Simulation summary

We ran MACE-MPA-0 (machine-learned potential) on CaNiOS [No. 36] and found that its VRH shear modulus G is 36.32 GPa, its isotropic Young's modulus in the Voigt–Reuss–Hill (VRH) scheme is 91.17 GPa, its largest normal-mode wavenumber at the simulation cell's Brillouin-zone center is 404.9 1/cm, its Poisson's ratio (Voigt–Reuss–Hill average) is 0.255, its polycrystalline longitudinal elastic wave velocity v$_{l}$ is 5.605 km/s and its transverse elastic wave velocity in the polycrystal is 3.213 km/s. We ran rigid-ion Morse (force field) on tetragonal rutile tin(IV) oxide (under +0.75% shear between [110] and [001]) and found that its strain energy is 0.264 meV per atom and its shearing stress (τ) is 0.941 GPa. We ran LDA on C10H22MgN4O16P4 [P-1] (at 8 GPa) and found that its hole conductivity effective mass (directional harmonic mean) is 3.505 m0. We ran r²SCAN on KPrS$_{2}$ [No. 166] (ε$_{biax}$ = -0.8% in the (0001) plane) and found that its spin polarisation near the Fermi level is 100 % and its maximum local spin moment is 1.894 μ_B. We ran HSE06 on In$_{3}$Al$_{4}$P$_{4}$As$_{3}$ [No. 160] and found that its mean atomic volume is 23.6 Å^3/atom. We ran HSE06 on CoAlF6 [#148] and found that its magnetic moment is 0.50 Bohr magnetons per atom. When Ti$_{6}$RhCu [No. 139] is calculated with LDA, the density of states within about 0.2 eV of the Fermi energy is 0.992 states/eV per atom. We ran PET-OMAD-S (machine-learned potential) on BeCdPb2As4 [I-4] (-2.4% uniaxial strain along [110]) and found that its strain energy is 2.739 meV per atom and its σ$_{uniaxial}$ (tensile > 0) is -1.323 GPa. We ran GW (G0W0 from PBEsol) on Mg2Ti2Ir2InAl [P-4m2] (+1% biaxial strain in the (001) plane) and found that its onset energy of strong light absorption (abs. coeff. 10/μm) is 1.695 eV, its reflectance (589 nm) is 56.73 %, its optical constant n at 589 nm is 6.176, its optical constant k at λ = 589 nm is 2.365, its optical constant n at 193 nm is 1.499 and its optical constant k at λ = 193 nm is 2.380. When HfTiGe$_{2}$O$_{8}$ [No. 12] is calculated with r²SCAN, the θ$_{D}$ from elastic constants is 669.1 K. When In$_{2}$Al$_{6}$P$_{5}$As$_{3}$ [No. 156] is calculated with HSE06 (remark: doubtful: it includes the strain energy of another functional's geometry), the enthalpy of formation is -0.57 eV/atom. We ran PET-MAD-S 1.6 (machine-learned potential) on Y$_{2}$ZnIn [No. 123] and found that its VRH shear modulus G is 28.50 GPa, its isotropic Young's modulus in the Voigt–Reuss–Hill (VRH) scheme is 73.40 GPa, its elastic stiffness constant C$_{11}$ is 87.67 GPa, its elastic stiffness constant C$_{12}$ is 43.03 GPa, its elastic stiffness constant C$_{13}$ is 47.17 GPa and its elastic stiffness constant C$_{33}$ is 70.70 GPa.